At the PBEsol level, the band of the Si-O stretch of OH bonded to Ga and Si (one mode per cell) at the reacting site after the step O-SiMe3* + GaMe3 → O-GaMe2* + SiMe4 (earlier: SiMe3(NMe2) binds at O-H and loses NMe2 as HNMe2) on α-cristobalite SiO2(101) with 4.9 single silanols per nm² (1.6 nm² cell) (remark: the product may have lower forms) shows a mean internuclear distance r of the bonds taking part in the stretch of 1.670 Å.

At the r2SCAN+rVV10 level, the band of the antisymmetric C-H stretch of CH3 bonded to Si (6 modes per cell) at the reacting site after the step N-H* + SiMe3(NMe2) → N-SiMe3* + HNMe2 on β-Si3N4(10-10) with 4.5 NH2 and 4.5 NH per nm² (1.3 nm² cell) (remark: the product may have lower forms) shows a mean internuclear distance r of the bonds taking part in the stretch of 1.094 Å and a Cartesian force constant of the bonded pair projected onto the bond axis of 30.0 eV/Å².